Computed values

compound & symmetry & method & density ρ [g/cm³] & average nearest-neighbour interatomic distance [Å] & unit-cell parameter a [Å] & lattice parameter c [Å] & average Sr-site bond length (3 nearest neighbors) [Å] \\
\hline
SrGeAs$_{2}$ & #156 & PBE+D3(BJ) & 4.132 & 2.543 & 4.239 & 8.007 & 2.884 \\